Simulation summary

With DFT (PBE), we obtain for InScO3 (11-20) in R3c, no. 161 (8.2-Å-thick slab) an E_vac − E_CBM of 4.54 eV.

With DFT (PBEsol), we obtain for ordered K2Se0.5Te0.5 (11-20) in R-3m, no. 166 (5.6-Å-thick slab) an E_vac − E_CBM of 1.70 eV.

Calculations on Zn substituting for Hg (site 2 of 2) in a sheet of Hg6Si2O7 (8.33% Zn) with DFT (PBE) yield an E_vac − E_CBM of 3.75 eV.

With HSE06 hybrid DFT, we obtain for TiGeO4 (001) in P21/c, no. 14 (9.8-Å-thick slab) an E_vac − E_CBM of 4.21 eV.

With DFT (PBE), we obtain for ordered Mg0.25Zn0.75O (11-20) in R-3m, no. 166 (6.1-Å-thick slab) an E_vac − E_CBM of 4.58 eV.

With DFT (PBEsol), we obtain for orthorhombic MgSiN2 (100) (10.6-Å-thick slab) an E_vac − E_CBM of 2.63 eV.

Calculations on KYF4 (11-20) in R-3m, no. 166 (6.0-Å-thick slab) with DFT (PBE) yield an E_vac − E_CBM of 1.97 eV.

Calculations on NbSiC2 (11-20) in P3m1, no. 156 (4.8-Å-thick slab) with DFT (PBE) yield an E_vac − E_CBM of 4.30 eV.

Calculations on a free-standing 2D crystal of WSe2 with DFT-LDA yield an E_vac − E_CBM of 3.70 eV.

With revTPSS, we obtain for AlAs (110) (22.3-Å-thick slab) an E_vac − E_CBM of 4.40 eV. Experimentally, AlAs (zincblende, F-43m) has an electron affinity of 3.5 eV (298 K).

With vdW-DF-C09, we obtain for ordered In0.8Al0.2Sb (010) in Cm, no. 8 (4.6-Å-thick slab) an E_vac − E_CBM of 3.59 eV.

With DFT-LDA, we obtain for a sheet of Ge2AsP in Cm (1 layer) an E_vac − E_CBM of 4.12 eV.